Simulation summary

r2SCAN+rVV10 run on TaCl5 on hydroxylated α-cristobalite SiO2(101) with 4.9 Q3 silanols per nm², molecular adsorbate, areal density 0.61 nm⁻² (remark: this method missed its lab check) finished: electronic adsorption energy ΔE_ads, exothermic negative = -1.16 eV
PBE0-D3(BJ) run on gaseous AsH2(hmds), hmds: bis(trimethylsilyl)amido finished: As-H bond length (central atom to ligand) = 1.527 Å, As-N bond length (central atom to ligand) = 1.860 Å, intrinsic atomic orbital charge on the central As = 0.39 e, QTAIM charge on the central As = 1.07 e
r2SCAN run on CSi [P63mc], As_Si at the C-core 30° Shockley partial in the basal plane, 4H polytype, Burgers vector 1/3⟨1-100⟩, line along ⟨11-20⟩, glide plane (0001), core structure: glide set, with its core atoms paired along the line, one defect per 12.3 Å of line finished: shortest interatomic distance to As at the core in charge state +1 = 1.87 Å, q_Löwdin(As) at the dislocation core, defect charge q = +1 = 1.18 e, distance of the lowest-energy site from the dislocation core centre, charge state +1 = 1.7 Å, percentage excess in Voronoi volume, in the pristine core, at its preferred site in charge state +1 = -1.4 %
r2SCAN run on amorphous In-Ga-Zn oxide (In:Ga:Zn = 1:3:2), O atom (bonded to 1 In, 1 Ga and 1 Zn at 1.82 to 2.09 Å), defect-free, quenched sample 2 (remark: such values missed their lab check; a learned potential made the glass) finished: ¹⁷O C_Q = 5.32 MHz, quadrupolar asymmetry parameter ηQ = 0.10
transition-state theory on rev-vdW-DF2//r2SCAN+rVV10 run on bare Ru(0001) surface, reaction Ru(dmbd)(CO)3 → Ru(dmbd)(CO)2* + CO* (Ru(dmbd)(CO)3 = tricarbonyl(2,3-dimethylbutadiene)ruthenium) at a full inhibitor layer of trimethoxy(propyl)silane (bound by Si(nPr)(OMe)3 → SiC6H15O3* + ½ H2; 1.9 per nm²), less one molecule per cell,, surface cell area 1.57 nm², p = 10 Pa (remark: not checked against measurements; from a constrained structure, not a true saddle; with estimated vibrations) finished: log10 of the net turnover frequency in s⁻¹ at 150 °C, neglecting competing reactions = 4.2, log10 of the net turnover frequency in s⁻¹ at 250 °C, neglecting competing reactions = 4.1, log10 of the net turnover frequency in s⁻¹ at 350 °C, neglecting competing reactions = 4.1
r2SCAN run on GaInO4Zn [P2/m], Vac_O center, ordered cation arrangement, at the O site with 3 In and 1 Zn nearest neighbours, mean distance 2.12 Å, net magnetization 1 μB in charge state +1 and 0 μB in charge state 0, metastable structure in charge state 0 (remark: one charge is never the lowest (negative U); one vibration describes it poorly; such values missed their lab check) finished: Huang-Rhys parameter for charge state +1, from the relaxed geometry of charge state 0 = 50, ħω_eff, charge state q = +1, along the +1/0 configuration coordinate = 18 meV, Huang-Rhys parameter for charge state 0, from the relaxed geometry of charge state +1 = 33, ħω_eff, charge state q = 0, along the +1/0 configuration coordinate = 17 meV
r2SCAN+rVV10 run on a 5-atom Ir cluster on bare monoclinic HfO2(-111), lowest form found, unreacted with the surface (remark: this method missed its lab check) finished: ΔE per atom relative to bulk metal = 2.49 eV, Eb = (E_slab + n E_atom − E_cluster/slab)/n = 5.08 eV
r2SCAN+rVV10 run on Gd-doped polar orthorhombic Hf0.5Zr0.5O2 (Pca2₁) with Gd on 6.25% of cation sites and charge-compensating vacancies on 1.56% of O sites, (111) film, +1% epitaxial strain, one Hf15Zr15Gd2O63 SQS supercell finished: unit-cell volume per cation site = 34.33 Å3, ⟨δ_polar⟩ of the anions from fluorite sites = 0.265 Å, mean in-plane stress (tensile positive) = 3.6 GPa
PW6B95-D3(BJ)//ωB97X-D3(BJ) run on gas-phase protolysis Pt(MeCp)(CH3)3 + CH3OH → Pt(CH3O)(CH3)3 + MeCpH, MeCpH: 1-methylcyclopentadiene (remark: the same calculation in ωB97M-V missed its lab check on transition metals' reaction enthalpies) finished: ΔH_rxn at 298 K = 147.8 kJ mol⁻¹
PBEsol run on Al3Sc [Pm-3m], randomly placed interstitial H atoms, 12.0 per 100 lattice sites, begun on the site that a learned potential chose (remark: the interstitials may not be on their most stable site) finished: typical nearest-neighbor distance d(H–H) = 2.95 Å, typical shortest H–Sc distance for each H atom = 1.92 Å, typical shortest H–Al distance for each H atom = 1.83 Å, typical nearest-neighbor distance d(Sc–Sc) = 4.07 Å, typical shortest Sc–Al distance for each Sc atom = 2.84 Å, typical nearest-neighbor distance d(Al–Al) = 2.81 Å
scalar-relativistic PBE0 run on isolated neutral W–Hg atom pair, lowest electronic state found, classical scattering, repulsive part of the potential, vs. center-of-mass energy (remark: not checked against measurements) finished: diffusion cross section at 100 eV = 5.76 Å², diffusion cross section at 300 eV = 3.77 Å², diffusion cross section at 1000 eV = 2.25 Å², diffusion cross section at 3000 eV = 1.32 Å²
a mean-field microkinetic model on r2SCAN+rVV10//rev-vdW-DF2 (worse than guessing on published processes) run on IrF6/B2H6 thermal ALD process for Ir on Ir(211), doses: 10 Pa for 2 s then 100 Pa for 10 s, with 5 s purges (remark: this model missed its lab check; every site acts as a step edge in the model; saturation is unsure, as dense layers rebuild the surface; etching; that may be false, as this functional puts deposition too far uphill) finished: net areal density of Ir atoms added per cycle at 400 °C = -36000 atoms/nm²
r2SCAN run on beta-N4Si3 [P63/m], (P_Si + Hf_Si) complex, charge -1, C1 but nearly Cs symmetry, local vibrational mode: the only one, mostly of atoms other than the defect's P, in a phonon gap (remark: its lab check passed, but had no case like this; the structure may be metastable in r2SCAN) finished: harmonic vibrational frequency = 782 cm⁻¹, harmonic wavenumber after ¹⁴N → ¹⁵N isotope substitution at an N site 1.70 Å from the defect P atom = 776 cm⁻¹
HSE06-D3//r2SCAN+rVV10 run on atomic O on the bare rutile TiO2(110) surface, surface concentration 0.87E14 cm-2 (remark: not checked against measurements; depends on the slab's thickness) finished: electronic adsorption energy ΔE_ads, exothermic negative = -1.74 eV, adsorption energy E_ads, with ½ E(O2) as the adsorbate reference = 0.98 eV
harmonic transition-state theory on RPBE//rev-vdW-DF2 run on reaction TiF4* + SiH3* → TiF3* + SiH3F* on Si-terminated C49-TiSi2(021) (axes a < c < b) (remark: only an estimate, as no saddle converged; further bonds break past the saddle) finished: log10 of the site-normalized forward rate constant in s⁻¹ at unit coverages, 200 °C = 2.2, log10 of the site-normalized forward rate constant in s⁻¹ at unit coverages, 300 °C = 3.8, log10 of the site-normalized forward rate constant in s⁻¹ at unit coverages, 400 °C = 4.9
r2SCAN ΔSCF run on amorphous In-Ga oxide (In:Ga = 1:5), In atom (neighbours O at 2.08, 2.09, 2.13, 2.18 and 2.20 Å; nearest metal Ga at 2.88 Å; 2.38 Å from the defect) at an O vacancy (charge +2; the missing O was bonded to 1 In and 2 Ga; nearest metals Ga at 2.0 Å, In at 2.4 Å, Ga at 2.5 Å, Ga at 3.4 Å and Ga at 3.7 Å) (remark: not checked against measurements; a learned potential made the glass; the structure isn't a minimum in HSE06; includes a lasting rearrangement of the glass; without the cell's charged background, about 0.2 eV higher per unit of positive charge) finished: In 3d chemical shift in binding energy, referenced to the average of all In sites in the defect-free film = 0.63 eV
RPBE on r2SCAN geometries run on CoSi2 [Fm-3m], Ag migration by the interstitial mechanism (remark: not checked against measurements) finished: energy of the true interstitial relative to the lowest-energy configuration, in which it occupies a host site = 0.56 eV
harmonic transition-state theory on rev-vdW-DF2 run on *Al(C2H5)F → *Al(C2H5) + *F on RuAl(100) (Al-terminated) (remark: this method missed its lab check on barriers) finished: log10 of the forward rate constant in s⁻¹ at 200 °C = 4.5, log10 of the forward rate constant in s⁻¹ at 300 °C = 6.0, log10 of the forward rate constant in s⁻¹ at 400 °C = 7.0, log10 kb (s⁻¹ per site, unit coverages) at 300 °C = 10.5
PBEsol + Boltzmann transport run on bcc-Mo(110) + 1 F adatom/cell, surface cell area 112 Å² (remark: the same calculation in r2SCAN missed its lab check) finished: diffusivity of surface scattering, 1 - p (0 if perfectly specular) = 0.276, one surface's contribution to (ρ − ρ0)d in a thick film, averaged over all current directions = 2.83 μΩ cm nm, resistivity increase due to surface scattering times film thickness, per surface, for thick films carrying current along [001] = 3.01 μΩ cm nm, resistivity increase due to surface scattering times film thickness, per surface, for thick films carrying current along [1-10] = 2.64 μΩ cm nm, defect cross-section for diffuse scattering = 18.8 Å², resistivity-thickness product increment from surface defects, per unit areal density (1 nm⁻²), referenced to the clean surface = 1.93 μΩ cm nm
PBEsol on HSE06 geometries run on diamond cubic Si [Fd-3m], interstitial Au, charge 0, spin 1/2, about Td symmetry, nucleus: Si with 4 Si at 2.36 Å, 7.08 Å from the atom with the most spin, mean of 4 alike (remark: this charge is never the stable one; probably depends on the cell's size) finished: Voronoi spin population of the atom = 0.002 electrons
r2SCAN run on GaN [P63mc], wurtzite structure, in uniaxial strain normal to (0001), lateral lattice held finished: Ga-N bond length (most elongated bond of this type) under a tensile strain of 0% = 1.955 Å, Ga-N bond length (most elongated bond of this type) under a tensile strain of 1.2% = 1.970 Å, Ga-N bond length (most elongated bond of this type) under a tensile strain of 3% = 1.994 Å, Ga-N bond length (most elongated bond of this type) under a tensile strain of 6% = 2.043 Å, Ga-N bond length (most elongated bond of this type) under a tensile strain of 9% = 2.103 Å, Ga-N bond length (most elongated bond of this type) under a tensile strain of 12% = 2.187 Å
PBEsol on rescaled r2SCAN geometries run on Al [Fm-3m], decohesion at a (111) layer of arsenic atoms substituting for aluminum, As areal density 3.63 nm⁻², i.e. 1 per 4 in-plane primitive cells, uncharged cell, interlayer spacing 2.30 Å at the cut (remark: the same calculation in r2SCAN missed its lab check) finished: segregation energy per As atom from the bulk to the relaxed fracture surface (negative for an embrittler) = -0.58 eV, relaxed (W_sep − W_sep,pure)/W_sep,pure = -17.0 %
B2GP-PLYP-D3(BJ)//ωB97X-D3(BJ) run on gas-phase bond fission of SbH2(NCO) yielding SbH(NCO) + H (remark: not checked against measurements) finished: energy required to break the bond at T = 0 K = 2.61 eV
r2SCAN+rVV10 run on w-AlN:In with In at 8.33% of cation sites, (0001) film, -2% epitaxial strain, one Al44In4N48 SQS supercell (remark: not checked against measurements) finished: √(C33^D/ρ) = 10.73 km s⁻¹
HSE06 run on N2OSi2 [Cmc21], Sb_Si center, charge 0, spin 1/2, about C1 symmetry, nucleus: N with 2 Si at 1.69 Å and 1 Sb at 2.02 Å, 2.02 Å from the atom with the most spin finished: principal component of A(¹⁴N) with the smallest absolute value = 40.8 MHz, ¹⁴N A-tensor eigenvalue of intermediate magnitude = 41.0 MHz, ¹⁴N HFC tensor principal value of greatest magnitude = 76.1 MHz, core-polarization contribution to the ¹⁴N isotropic hyperfine coupling constant = -11.0 MHz
r2SCAN with semicore states run on a-InGaZnO (In:Ga:Zn = 3:1:2), O atom (bonded to 1 In and 2 Ga at 1.82 to 2.27 Å), defect-free quenched configuration #4 (remark: such values missed their lab check; a learned potential made the glass) finished: ¹⁷O C_Q = 4.65 MHz
B2GP-PLYP-D3(BJ)//ωB97X-D3(BJ) run on InH2(OH2)⁺ + H + 2e⁻ channel in electron ionization of gaseous InH3(OH2) (remark: not checked against measurements) finished: thermodynamic threshold (T = 0 K) = 8.76 eV
r2SCAN+rVV10 run on shorted metal/AlN/metal structure ((0001)-oriented wurtzite film, Co(0001) electrodes), 8 cation planes thick, hcp Co strained to fit the film, abrupt single-domain model, planes counted from the interface that the polarization points away from (remark: not checked against measurements; an electrode reconstructed) finished: average Bader charge of the cations in cation plane 7 = 2.40 e, average Bader charge of the cations in cation plane 8 = 2.30 e
PBEsol run on Cu self-diffusion in bulk fcc Cu (remark: the same calculation in r2SCAN missed its lab check) finished: Qd, including any defect formation = 2.07 eV
PBEsol + Landauer transport run on the Σ5 (110)/(7-10)[001] asymmetric tilt grain boundary in bcc Ta (remark: the same calculation in r2SCAN missed its lab check; may depend on the cell's size) finished: resistance–area product (RA) = 0.767 fΩ m², mean electron reflection probability for incidence from the (110) grain = 57.1 %, mean electron reflection probability for incidence from the (7-10) grain = 58.5 %, area-normalised Landauer conductance, G/A = 0.7541 ×10¹⁵ S/m²
HSE06-D3//r2SCAN+rVV10 run on AlMe2Cl adsorbed on hydroxylated β-Ga2O3(010), with 5.8 terminal OH and 5.8 bridging OH per nm², coverage 0.73 per nm², intact (remark: not checked against measurements) finished: adsorption energy with respect to 1/2 (AlMe2Cl)2(g) = -1.33 eV
r2SCAN + transition-state theory with a kT/h prefactor run on near-interface oxygen vacancy in a-Al2O3/a-InGaZnO4, 2.0 Å into the amorphous Al2O3 from interface 2, total charge +1, reaction: H in the O vacancy → the vacancy + H on a nearby anion (remark: one path at one site in one model; an end point may not be fully relaxed; not checked against measurements) finished: common logarithm of the forward rate coefficient in s⁻¹, with zero-point correction, at 125 °C = -21.9, common logarithm of the forward rate coefficient in s⁻¹, with zero-point correction, at 400 °C = -7.4, log10(k_reverse [s⁻¹]) at 125 °C, incl. ZPE = 8.7, log10(k_reverse [s⁻¹]) at 400 °C, incl. ZPE = 10.7